Simulation summary

InGaZnO₄ (R3m) doped with titanium to 4.9×10²⁰ atoms/cm³ (4% of the indium sites), Ga and Zn on separate crystal planes, periodically arranged neutral dopants, cell fixed to the undoped r2SCAN one, spin-orbit interaction omitted
functional: LAK on r²SCAN geometries
remark: not checked against measurements
host-core-aligned shift of the valence band maximum (VBM) with doping: 0.004 eV
valence-band-edge spectral weight after doping: 99 %
Ti contribution to the valence band maximum: 0.0 %
ΔEC on doping (host-core aligned): 0.018 eV
spectral weight PKm(k) of the conduction band edge state: 99 %
projection of the CBM state onto Ti: 0.7 %

P21/c Hf₀.₅Zr₀.₅O₂ co-doped with 12.5% Gd on the cation sublattice and 6.25% F on the anion sublattice, fully relaxed, single Hf₁₄Zr₁₄Gd₄O₆₀F₄ SQS
functional: LDA
remark: not checked against measurements
ε∞ (mean): 4.91

ZnF₂(110) plus one ZnF₂ unit, ligand transfer F* + SiCl2(CH3)2 → Cl* + SiFCl(CH3)2, which hands Cl to the added Zn atom (originally bonded to 5 F), 1.65 nm² surface cell
functional: ωB97M-V//r²SCAN+rVV10
remark: r2SCAN+rVV10 missed its lab check on barriers; the product has a lower form
effective barrier including desorption, defined as the largest rise from any state to a later state: 1.26 eV

H-transfer step from adsorbed CH₂CHCHC to the Co(0001) surface, CH₂CHCHC* → CHCHCHC* + H*
functional: harmonic transition-state theory on rev-vdW-DF2
remark: this method missed its lab check on barriers
log10 k_fwd (s⁻¹) at 200 °C: 9.6
log10 k_fwd (s⁻¹) at 300 °C: 10.1
log10 k_fwd (s⁻¹) at 400 °C: 10.5
log10 of the backward rate constant in site⁻¹ s⁻¹ at 300 °C and unit coverages: 7.6

wurtzite-type GaN with lithium substituted on 8.33% and hafnium on 16.7% of the cation sites, fully relaxed, one Ga₃₆Hf₈Li₄N₄₈ SQS, lowest unconstrained polarization switching pathway found for 48 f.u.
functional: HSE06 on r²SCAN+rVV10 geometries
remark: not checked against measurements
energy barrier for polarization reversal: 73.6 meV per formula unit

BN [F-43m], Sn migration by the vacancy mechanism, path: the lowest for long-range travel, on B's site, paired with a vacancy of B, charge -2
functional: r²SCAN
remark: not checked against measurements
lowest principal value of the migration dipole tensor, P_saddle − ⟨P_ground⟩ with the ground state averaged over its orientations (positive when it dilates the lattice): -9.1 eV
middle principal value of the elastic dipole difference between the transition state and the orientational average of the ground state, positive for expansion: -0.8 eV
highest principal value of the activation elastic dipole tensor (saddle point minus orientation-averaged ground state, positive for expansion): 19.7 eV

vacant O site in amorphous In–Ga–Zn oxide (In:Ga:Zn = 1:1:4), 156-atom supercell, sample 4, EF at the CBM, referenced to ½O₂
functional: HSE06 (relaxed in HSE06)
remark: a learned potential made the glass; not checked against measurements
formation energy E^f[X^q] of the lowest-energy site, q = +2: 2.51 eV

Ge (Fd-3m) doped with 1.56 at.% substitutional Zn (6.8×10²⁰ cm⁻³), periodic dopants in the neutral charge state, undoped r2SCAN lattice vectors, spin-orbit effects omitted, bottom of the conduction band taken at L
functional: LAK on r²SCAN geometries
remark: the same calculation in HSE06 missed its lab check; the Fermi level is uncertain
shift of the absorption edge to higher energy: 0.710 eV

unsupported 6-cation-layer (001) slab cleaved from ferroelectric o-Hf₀.₅Zr₀.₅O₂ (Pca21), c-axis polar, Hf and Zr planes alternating, (1×2) cell, 2 OH⁻ adsorbed at the positive polar face and 2 H⁺ at the negative polar face, 1 Ca substituted for Hf and 1 O vacancy in each 53 Å² cell, dopants in the first cation layer of the negative polar face
functional: r²SCAN on r²SCAN+rVV10 geometries
remark: the same calculation in r2SCAN+rVV10 missed its lab check; includes a rearrangement of a face with the dopants in the middle
segregation energy of Ca from the film's middle, negative if favorable: -0.941 eV per Ca

fourth transition state in the aqueous cleavage of the Zn-O bond of Zn(OH)(H2O)2-OZn(OH)(H2O)2 (a cluster model of an oxide of In, Ga, Zn or Sn, such as IGZO or ITO) by two HF, 3 further explicit waters, etchant at 1 mol/L, its parts already together, a path on which the metal first binds the new group; at this point: Zn-O breaks
functional: ωB97M-V/SMD//B3LYP-D4
IAO net charge q(Zn) of the central atom: 1.57 e
IAO-derived partial atomic charge on the O being displaced: -0.82 e

atomic Cl adsorbed on Si-terminated C54-TiSi2(111) precovered with 5.9 I per nm², surface cell area 1.36 nm²
functional: rev-vdW-DF2
remark: the surface itself rearranges; the layer has a lower arrangement that the search missed
shortest interfacial Cl–Si bond, adsorbate Cl to surface Si: 2.11 Å

amorphous In-Ga-Zn-O (In:Ga:Zn = 1:1:2), O atom (bonded to 2 In and 1 Ga; to 1 In and 2 Ga without the defect; 3.15 Å from the defect) at an O vacancy (charge 0; the missing O was bonded to 1 In and 2 Zn; nearest metals Zn at 1.9 Å, Zn at 2.0 Å, Ga at 2.7 Å, In at 2.7 Å and Zn at 3.5 Å)
functional: r²SCAN
remark: not checked against measurements; a learned potential made the glass; with the core hole its sign may differ
O 1s BE shift (initial state only) vs. mean O BE of the defect-free film: -0.07 eV
ΔEB(O 1s, initial state) with respect to the same site in the defect-free cell: -0.52 eV

In on As's site near the interface of HfO2 on In-terminated InAs(001), 5.0 Å into the InAs from interface 2, the lower cation-terminated (001) face of InAs against HfO2, at a site bonded to 4 In
functional: HISS
remark: one site in one model; one charge is only metastable; includes a wider rearrangement of the stack; the same calculation in HSE06 missed its lab check
thermodynamic charge-state transition energy (+3/+2) from the valence band top of InAs: -0.06 eV

F-for-OH exchanged GaN(10-10) at 6.1 per nm², with one OH on each top Ga and one H on each top N before the exchange, reaction OH(surface) + 1/2 F2(g) → F(surface) + 1/2 O2(g) + 1/2 H2(g), 0.99 nm² surface cell
functional: RPBE//r²SCAN+rVV10
remark: not checked against measurements
average reaction energy from zero to this coverage: -0.66 eV

five-coordinate site of α-AlF₃(01-12), ligand transfer F* + NbCl5 → Cl* + NbFCl4, which hands Cl to a top Al atom (originally bonded to 5 F), 1.92 nm² surface cell
functional: rev-vdW-DF2//r²SCAN+rVV10
remark: r2SCAN+rVV10 missed its lab check on barriers; no saddle was found; the ligand ends on another atom
barrier height measured from the adsorbed state: 1.54 eV

β-Si₃N₄(0001) surface terminated with 6.0 NH₂ and 6.0 NH per nm², band of the wag of NH2 bonded to Hf and Si (mixed with the twist of NH2 bonded to Hf and Si; the highest in wavenumber of 4 such; one mode per cell) at the reacting site after the step N-H* + HfI4 → N-HfI3* + HI, cell area 1.5 nm²
functional: PBEsol
remark: such values missed their lab check in r2SCAN+rVV10; the product may have lower forms
harmonic normal-mode frequency: 1057 1/cm